Crystal & System & Method & Remark & Result \\
\hline
amorphous-phase TiO₂ & one triplet O2 molecule & r2SCAN+rVV10 & not checked against measurements; a learned potential made the glass; the search can miss sites where the gas takes an electron or reacts & solution energy at the lowest site (from the free gas, negative if bound, median over 5 cells) 0.76 eV; solution energy at the lowest site with zero-point energy (from the free gas, negative if bound, median over 5 cells) 0.81 eV \\
amorphous-phase MgAl₂O₄ & one Ne atom & r2SCAN on r2SCAN+rVV10 geometries & not checked against measurements; a learned potential made the glass & solution energy at the lowest site (from the free gas, negative if bound, median over 5 cells) 0.40 eV \\
borosilicate glass (BSG) with 4 B atoms per 15 Si atoms (Si₃₀B₈O₇₂ cell) & one triplet O2 molecule & r2SCAN+rVV10 & not checked against measurements; the glass is a bond-switching model; the search can miss sites where the gas takes an electron or reacts & solution energy at the lowest site (from the free gas, negative if bound, median over 5 cells) -0.30 eV; solution energy at the lowest site with zero-point energy (from the free gas, negative if bound, median over 5 cells) -0.29 eV \\
amorphous-phase ZrSiO₄ & one Ar atom & rev-vdW-DF2 on r2SCAN+rVV10 geometries & not checked against measurements; a learned potential made the glass & solution energy at the lowest site (from the free gas, negative if bound, median over 5 cells) 0.40 eV \\
amorphous-phase Sc₂O₃ & one Ne atom & PBE0-D3(BJ) on r2SCAN+rVV10 geometries & not checked against measurements; a learned potential made the glass & solution energy at the lowest site (from the free gas, negative if bound, median over 5 cells) 0.99 eV \\
non-crystalline SiO₂ of normal mass density from a bond-switching simulation & one Cl2 molecule & r2SCAN on r2SCAN+rVV10 geometries & not checked against measurements; the glass is a bond-switching model & solution energy at the lowest site (from the free gas, negative if bound, median over 5 cells) -0.08 eV \\
amorphous-phase SnO₂ & one Ar atom & r2SCAN on r2SCAN+rVV10 geometries & not checked against measurements; a learned potential made the glass & solution energy at the lowest site (from the free gas, negative if bound, median over 5 cells) 2.18 eV \\
amorphous Ga2O3 & one Kr atom & r2SCAN on r2SCAN+rVV10 geometries & not checked against measurements; a learned potential made the glass & solution energy at the lowest site (from the free gas, negative if bound, median over 5 cells) 1.61 eV \\
amorphous LaAlO3 & one H2 molecule & rev-vdW-DF2 on r2SCAN+rVV10 geometries & not checked against measurements; a learned potential made the glass; in some cells a lower site may be missing, or a structure isn't fully relaxed & solution energy at the lowest site (from the free gas, negative if bound, median over 5 cells) 0.03 eV \\